Computed values

formula & system & functional & remark & result \\
\hline
the reaction HBr* → Br* + H* on Si-terminated tetragonal MoSi2(112) & - & optB88-vdW//rev-vdW-DF2 & the same calculation in rev-vdW-DF2 missed its lab check & activation energy (E$_a$) relative to the adsorbed reactant state 0.04 eV; apparent activation barrier, referenced to the gas-phase reactant -0.30 eV \\
AlN & defect pair of the N self-interstitial and Si replacing Al, charge 0, atom: Al with 5 N at 1.91 to 2.05 Å, 2.0 Å from the defect & DFT (r2SCAN) & - & ground-state partial charge on aluminum from Bader analysis 2.42 e; shift in the QTAIM atomic charge of Al from its value in the defect-free crystal 0.02 e \\
sinoite (Si$_2$N$_2$O) & missing N atom, charge 0, spin 1/2, about C1 symmetry, nucleus: Si with 1 O at 1.63 Å and 2 N at 1.72 to 1.75 Å, 3.22 Å from the atom with the most spin & r²SCAN on HSE06 geometries & a lower, rearranged state exists; the state is in doubt & net unpaired spin inside the atomic Voronoi polyhedron 0.171 electrons \\
CCHCHCHCC* on Ru(10$\bar{1}$5) & - & optB88-vdW//rev-vdW-DF2 & the same calculation in rev-vdW-DF2 missed its lab check & formation energy (reference species: CH$_4$(g), H$_2$(g)) 5.07 eV \\
the gas-phase dissociative ionization e⁻ + In(C5Me5)Me → InMe + C5Me5⁺ + 2 e⁻ & - & ωB97M-V//ωB97X-D3(BJ) & not checked against measurements & 0 K thermochemical limit for the reaction 7.78 eV \\
rutile TiO$_2$ with 2 Y_Ti and 1 V_O per 8-f.u. cell & lowest arrangement found, (001) film at +2% biaxial strain, space group Imm2, the ideal rutile cell's axes a ≤ b, single domain at 0 K and fixed strain & DFT (PBEsol) & the same calculation in r2SCAN+rVV10 missed its lab check; undoped rutile TiO2 comes out much too soft & through-thickness large-signal dielectric constant κ for a ±1 MV/cm field swing 39.7; through-thickness polarization induced by a 1 MV/cm field 3.42 μC/cm²; ESD (1 MV/cm, field normal to film) 1.70 J/cm³ \\
the gas-phase dissociative electron attachment e⁻ + CFBr2 → CBr2 + F⁻ & - & r²SCAN-D4//ωB97X-D3(BJ) & not checked against measurements & 0 K thermochemical limit for the reaction 1.12 eV \\
bare (111) face of copper & reaction Hf(OiPr)4 → C12H27HfO4* + H* (by C-H scission; Hf(OiPr)4 = tetraisopropoxohafnium), 1.48 nm² cell, gas at 10 Pa & transition-state theory on r²SCAN+rVV10 & this method missed its lab check on sticking probabilities; with estimated vibrations & k$_B$ T² d ln k/dT for the reaction from the adsorbed state at 250 °C 0.90 eV; log10 of the forward prefactor in s⁻¹ at 250 °C, with the adsorbed state as the initial state 11.8; log10 k$_{fwd}$ (k$_{fwd}$ in s⁻¹, adsorbed reactant) at 250 °C 3.1; log10 of the reverse rate constant in s⁻¹ at 250 °C 8.9; log10 of the reaction probability at 250 °C 0.0 \\
α-cristobalite SiO2(101) with 4.9 Si-CH3 per nm² & etch step (*O)3Si(CH3) + HCl(g) → (*O)3SiCl + CH4(g) (HCl replacing CH3), 1.63 nm² cell & transition-state theory on HSE06-D3(BJ)//r²SCAN+rVV10 & r2SCAN+rVV10 missed its lab check on barriers & log10 of the forward rate per vacant site (s⁻¹) from the gas at a reactant partial pressure of 1 Torr and 25 °C -26.9; log10 of the forward rate per vacant site (s⁻¹) from the gas at a reactant partial pressure of 1 Torr and 250 °C -14.2; log10 of the forward rate per vacant site (s⁻¹) from the gas at a reactant partial pressure of 1 Torr and 600 °C -7.4; log10 of the rate constant in s⁻¹ for reaction from the adsorbed state at 25 °C -22.4; log10 of the rate constant in s⁻¹ for reaction from the adsorbed state at 250 °C -7.6; log10 of the rate constant in s⁻¹ for reaction from the adsorbed state at 600 °C 0.2 \\
O-site vacancy in 2:1 Ga:Zn amorphous oxide (cation atomic ratio) & 168-atom sample no. 3 & DD-PBE0 + transition-state theory with r²SCAN prefactors & a learned potential made the glass; not checked against measurements & lg(D / cm² s⁻¹) at 100 °C, Fermi level at E$_C$, with trapping at charge 0 -42.3; lg(D / cm² s⁻¹) at 200 °C, Fermi level at E$_C$, with trapping at charge 0 -33.4; lg(D / cm² s⁻¹) at 300 °C, Fermi level at E$_C$, with trapping at charge 0 -27.6; lg(D / cm² s⁻¹) at 400 °C, Fermi level at E$_C$, with trapping at charge 0 -23.5 \\
OH-covered monoclinic HfO$_2$($\bar{1}$11) (2.3 terminal OH nm⁻², 2.3 bridging OH nm⁻²) & band of the antisymmetric Hf-O stretch of O bonded to C and two Hf (mixed with the skeletal bend at Hf bonded to seven O; one mode per cell) at the reacting site after the step O-H* + Hf(OMe)4 → O-Hf(OMe)3* + MeOH, 1.3 nm² cell & r²SCAN+rVV10 & such values missed their lab check in r2SCAN+rVV10; the product may have lower forms; less sure, as it couples to atoms that were held & vibrational frequency in the harmonic approximation 483 cm⁻¹; harmonic vibrational frequency upon H-to-D isotopic substitution 467 cm⁻¹ \\
SiH3N(C(CH3)(NCH3))(CH3) adsorbed on Co/Si-terminated CoSi(100) & - & optB88-vdW//rev-vdW-DF2 & the same calculation in rev-vdW-DF2 missed its lab check on binding energies; some starts fell apart, so it may be short-lived & adsorption free energy in the harmonic approximation at 200 °C and 10 Pa -1.03 eV; adsorption free energy in the harmonic approximation at 300 °C and 10 Pa -0.70 eV; adsorption free energy in the harmonic approximation at 400 °C and 10 Pa -0.37 eV \\
Si(111) with one H on every top Si atom after H→I exchange of 0.9 per nm² & removal of one surface atom as SiI(g), 1.15 nm² cell & rev-vdW-DF2//r²SCAN+rVV10 & not checked against measurements; an upper bound & energy required for removal at the least strongly held site found, any ligands being taken from the surface 5.89 eV \\
adsorbate-free Cu$_2$O(111) & ordered monolayer of the phosphonic acid C6H6F9O3P (R-PO(OH)2 → RPO3H* + H*, R = 1H,1H,2H,2H-perfluorohexyl, H* on a surface anion) & optB88-vdW on rev-vdW-DF2 geometries & not checked against measurements; a non-stoichiometric surface may be more stable; a small difference, which magnifies errors; at one density or more, includes a rearrangement of the surface; at one density or more, a proton has passed between the heads, so the equation gives their average form & incremental reaction energy per added molecule (2.15 → 3.23 nm⁻², negative if exothermic) -3.0 eV \\
adsorbed HCl on Ni–Si-terminated NiSi(010) (lattice constants ordered b < a < c) & - & detailed balance with unit sticking on optB88-vdW//rev-vdW-DF2 & the same calculation in rev-vdW-DF2 missed its lab check on binding energies & log₁₀ of the desorption rate coefficient in s⁻¹ at 200 °C 11.5; log₁₀ of the desorption rate coefficient in s⁻¹ at 300 °C 11.8; log₁₀ of the desorption rate coefficient in s⁻¹ at 400 °C 12.1 \\
bare RuAl(110) & surface Al atom (bonded to 6 Ru and 3 Al, and to C and Mo of the adsorbate; 0.1 Å below the adsorbate-free surface's top heavy atom) beside reacted Mo(CO)6 (split into C5MoO5 (on Al and Ru) and CO (on Al and Ru)), coverage 1.00 per nm² & RPBE ΔSCF on r²SCAN+rVV10 geometries & its lab check passed, but had no case like this; its calibration, in a metal, may not carry over; other products may be lower & aluminum 2p3/2 electron binding energy below the Fermi level after calibration against a single experimental peak 72.38 eV \\